Calculated properties

At the optB86b-vdW on r²SCAN geometries level, Ru on Ir's site in Ir in Fm-3m (remark: not checked against measurements) shows a solution energy of Ru relative to bulk Ru of -0.18 eV. According to r²SCAN+rVV10 on rescaled r²SCAN geometries, interstitial Ar in CuAl2 in I4/mcm (most stable site, Ar next to 8 Al and 4 Cu, host Al displaced off the lattice sites, Ar taken from Ar gas) (remark: not checked against measurements; the small cell strains the interstitial, raising its energy) has a solution energy E$_{sol}$ excluding zero-point energy of 6.14 eV and an impurity solution energy after r2SCAN zero-point correction of 6.17 eV. At the r²SCAN+rVV10 on rescaled r²SCAN geometries level, F trapped at a vacancy of N in TaN in P-62m (F next to 5 Ta, including the vacancy's formation, F taken from F2 gas, removed N referred to the pure element) (remark: not checked against measurements) shows a solution energy E$_{sol}$ excluding zero-point energy of 2.46 eV and an impurity solution energy after r2SCAN zero-point correction of 2.48 eV. According to PBE0-D3(BJ) on r²SCAN+rVV10 geometries, one Ne atom in a-SiO$_{2}$ (1 OH per 6 Si, Si$_{36}$O$_{75}$H$_{6}$ supercell) (site of lowest insertion energy in one supercell, nearest atom of the unperturbed glass 2.92 Å from its center, tightest contact Ne–O 2.94 Å) (remark: not checked against measurements; the glass is a bond-switching model) has a ΔE$_{sol}$ (free gas → dissolved state, negative if exothermic) of -0.07 eV. At the DD-PBE0 on r²SCAN geometries level, an extra Sb atom in amorphous Si2N2O (charge +2, Fermi level at mid-gap, mean over cells' lowest sites) (remark: not checked against measurements; a learned potential made the glass; the guest binds to a flaw of the glass in some cells) shows a formation energy with μ_Sb set to the energy of an isolated Sb atom of 1.41 eV. At the optB86b-vdW on r²SCAN geometries level, Al on C's site in TaC in Fm-3m (remark: not checked against measurements) shows an Al impurity formation energy, referenced to bulk Al and diamond of 5.60 eV. At the RPBE on r²SCAN geometries level, a Li-on-Si substitution (LiSi) in Si2 Ti1 in Fddd (Δμ$_{i}$ ≤ 0 and vacancy E$_{f}$ ≥ 0 as the only bounds on the rich limits, no limits from other compounds) (remark: not checked against measurements) shows an E$_{sol}$(Li), Ti-rich, μ_Li = E$_{bulk}$(Li) of 0.64 eV and an E$_{sol}$(Li), Si-rich, μ_Li = E$_{bulk}$(Li) of 1.41 eV. At the PBEsol on rescaled r²SCAN geometries level, the S interstitial ($\mathrm{S_{i}}$) in Al1 Ir1 in Pm-3m (most stable position, S coordination: 2 Al + 3 Ir, S source: S$_{2}$(g)) (remark: not checked against measurements; the real crystal is probably full of vacancies, unlike this ideal one; the small cell strains the interstitial, raising its energy) shows a solution energy E$_{sol}$ excluding zero-point energy of 5.48 eV and an impurity solution energy after r2SCAN zero-point correction of 5.54 eV. At the PBE0-D3(BJ) on r²SCAN+rVV10 geometries level, one Ne atom in Si$_{44}$N$_{62}$H$_{26}$ supercell representing amorphous SiN:H with 20 at% H (site of lowest insertion energy in one supercell, nearest atom of the unperturbed glass 2.27 Å from its center, tightest contact Ne–H 2.31 Å) (remark: not checked against measurements; the glass is a bond-switching model) shows a ΔE$_{sol}$ (free gas → dissolved state, negative if exothermic) of 0.03 eV. At the DFT (r2SCAN) level, the Cl interstitial ($\mathrm{Cl_{i}}$) in Al1 Co1 in Pm-3m (most stable position, Cl coordination: 4 Co + 2 Al, Cl source: Cl$_{2}$(g)) (remark: not checked against measurements; run without spin, though r2SCAN would give the crystal moments; the small cell strains the interstitial, raising its energy) shows a solution energy E$_{sol}$ excluding zero-point energy of 7.70 eV and a dissolution energy including zero-point vibrational energy of 7.76 eV. According to r²SCAN+rVV10 on rescaled r²SCAN geometries, C trapped at a vacancy in Mo in Im-3m (C next to 5 Mo, including the vacancy's formation, C taken from CH4 with release of H2) (remark: not checked against measurements) has a solution energy E$_{sol}$ excluding zero-point energy of 4.18 eV and an impurity solution energy after r2SCAN zero-point correction of 3.61 eV. According to PBEsol on r²SCAN geometries, an added Zr atom in a-TiN (inserted into the largest voids, then relaxed, average over sites) (remark: not checked against measurements; a learned potential made the glass; the glass settled further at some sites) has a solution energy relative to bulk Zr of -1.75 eV. According to r²SCAN+rVV10, one Ar atom in amorphous Si2N2O (at one cell's lowest site, centred 2.53 Å from the nearest atom of the undisturbed glass, closest contact Ar to O 2.70 Å) (remark: not checked against measurements; a learned potential made the glass) has a ΔE$_{sol}$ (free gas → dissolved state, negative if exothermic) of 0.50 eV and a solution-energy zero-point correction ΔE$_{ZPE}$ of 0.03 eV. According to DD-PBE0 on r²SCAN geometries, one additional Ga atom in an amorphous borosilicate network with four B atoms per 15 Si atoms (q = +2, midgap Fermi level, mean over the most stable site in each supercell) (remark: not checked against measurements; the glass is a bond-switching model) has a formation energy with μ_Ga set to the energy of an isolated Ga atom of 0.54 eV. According to optB86b-vdW on r²SCAN geometries, a W-on-Al substitution (WAl) in Al3 Sc1 in Pm-3m (remark: not checked against measurements) has a dissolution energy of W with elemental bulk W and Al as reference states of 1.33 eV. According to RPBE on rescaled r²SCAN geometries, the V_B–H complex in B2 Zr1 in P6/mmm (H coordination: 1 B, incl. E$_{f}$(V_B) vs. elemental B, H source: H$_{2}$ gas) (remark: not checked against measurements) has a solution energy E$_{sol}$ excluding zero-point energy of 2.78 eV and an impurity solution energy after r2SCAN zero-point correction of 2.84 eV. At the HSE06 on r²SCAN geometries level, an extra Sb atom in organosilicate glass (SiCOH) with CH$_{2}$ as a quarter of its bridges (q = +3, midgap Fermi level, mean over the most stable site in each supercell) (remark: not checked against measurements; the glass is a bond-switching model) shows a formation energy with μ_Sb set to the energy of an isolated Sb atom of 6.50 eV. According to r²SCAN on r²SCAN+rVV10 geometries, one Ne atom in methylated silica glass (SiCOH) with three Si atoms for every two methyl groups (simulation cell Si$_{27}$C$_{18}$O$_{45}$H$_{54}$) (site of lowest insertion energy in one supercell, nearest atom of the unperturbed glass 2.35 Å from its center, tightest contact Ne–H 2.49 Å) (remark: not checked against measurements; the glass is a bond-switching model) has a ΔE$_{sol}$ (free gas → dissolved state, negative if exothermic) of -0.03 eV. At the PBEsol on r²SCAN geometries level, a single Cu interstitial in amorphous SiOₓ, x = 1.75 (q = +1, midgap Fermi level, mean over the most stable site in each supercell) (remark: not checked against measurements; the glass is a bond-switching model) shows a solution energy relative to bulk Cu of 2.79 eV and a formation energy with μ_Cu set to the energy of an isolated Cu atom of -1.28 eV. According to PBE0-D3(BJ) on r²SCAN+rVV10 geometries, one triplet O2 molecule in amorphous carbon-doped silicon oxide (SiCOH) with a methyl/Si molar ratio of unity (represented by Si$_{22}$C$_{22}$O$_{33}$H$_{66}$) (site of lowest insertion energy in one supercell, nearest atom of the unperturbed glass 2.71 Å from its center, tightest contact O–H 2.53 Å) (remark: not checked against measurements; the glass is a bond-switching model; the search can miss sites where the gas takes an electron or reacts) has a ΔE$_{sol}$ (free gas → dissolved state, negative if exothermic) of -0.16 eV. According to PBEsol on r²SCAN geometries, an extra Ru atom in hydrogenated amorphous silicon carbide (SiC:H) with 42% H (charge +2, Fermi level at mid-gap, mean over cells' lowest sites) (remark: not checked against measurements; the glass is a bond-switching model) has a solution energy relative to bulk Ru of 3.76 eV and a formation energy with μ_Ru set to the energy of an isolated Ru atom of -4.00 eV. According to r²SCAN+rVV10 on rescaled r²SCAN geometries, the B interstitial ($\mathrm{B_{i}}$) in Al1 Os1 in Pm-3m (ground-state configuration, B adjacent to 2 Al and 4 Os, for B$_{2}$H$_{6}$ reacting to give dissolved B and free H$_{2}$) (remark: not checked against measurements) has a solution energy E$_{sol}$ excluding zero-point energy of 1.08 eV and an impurity solution energy after r2SCAN zero-point correction of 0.77 eV. At the DFT (r2SCAN) level, a Co-on-Mo substitution (CoMo) in Mo1 P1 in P-6m2 (Δμ$_{i}$ ≤ 0 and vacancy E$_{f}$ ≥ 0 as the only bounds on the rich limits, no limits from other compounds) (remark: not checked against measurements) shows an E$_{sol}$(Co), Mo-rich, μ_Co = E$_{bulk}$(Co) of 1.65 eV and an E$_{sol}$(Co), P-rich, μ_Co = E$_{bulk}$(Co) of 0.24 eV. At the DFT (r2SCAN) level, Ru on a lattice site (RuTa) in Ta in P4$_{2}$/mnm (most favorable crystallographically distinct site) (remark: not checked against measurements) shows a solution energy of Ru relative to bulk Ru of -1.08 eV.